First-principles data

ωB97M-V//ωB97X-D3(BJ) run on electron-impact cracking of RhCl(CO) gas to Rh(CO)⁺ + Cl + 2e⁻ (remark: not checked against measurements; a ground state's spin is unsure) finished: thermochemical reaction threshold ΔE(0 K) = 10.97 eV